Simulation summary

1T-TiSe<sub>2</sub> (space group P-3m1), two-dimensional (2D) nanosheet, 1L
functional: PBE+rVV10L
electron work function: 5.34 eV

ordered Sb<sub>2</sub>Se<sub>1.5</sub>Te<sub>1.5</sub> (space group P-1)
functional: MACE-MPA-0+D3(BJ) (machine-learned potential)
cell volume per atom: 29.3 A^3/atom

ZrSSe (space group P3m1), two-dimensional (2D) nanosheet, number of layers: 2
functional: PBE+D3(BJ)
hole effective mass m<sub>h</sub>* harmonically averaged over directions: 0.210 m₀

SrZnPF, (100) slab, around 8 angstroms thick, outermost zinc swapped out for magnesium
functional: optB88-vdW
electron affinity: 3.01 eV